{"compound": "ordered Mg₀.₅Zn₀.₅O", "space_group": "P4̄m2", "system": "at 1.5 GPa", "method": "PBEsol", "remark": "without LO-TO splitting", "ω_max(Γ) [cm⁻¹]": 548}